* MgZnGa3AlO8 in R3m: BLYP mean electron mass 0.29 electron masses
* Ga4Al4N2As5P in Cm: DFT-LDA mean electron mass 0.08 electron masses
* alpha-SnSe in Pnma, sheet, 2 layers: rev-vdW-DF2 mean electron mass 0.14 electron masses
* In2Al8P5Sb4As in Cm: DFT (PBE) mean electron mass 0.14 electron masses
* In2Ga2SbP3 in Fmm2: DFT (PBE) mean electron mass 0.05 electron masses
* LiCuAl10O16 in P2/m: DFT (PBEsol) mean electron mass 0.38 electron masses
* Li2ReCl6 in R-3: DFT-LDA (remark: doubtful) mean electron mass 1.97 electron masses
* ScIn5Y2N8 in Pm: DFT (PBEsol) mean electron mass 0.13 electron masses
* Li2InGaO4 in P-3m1: DFT (PBE) mean electron mass 0.32 electron masses
* Al2TaNbO8 in Cm: DFT (PBE) (remark: doubtful) mean electron mass 2.87 electron masses
* Mg6SbPAs2 in Fmm2: PBE+D3(BJ) mean electron mass 0.13 electron masses
* MgCdZn4O6 in Cm: PBEsol+U mean electron mass 0.18 electron masses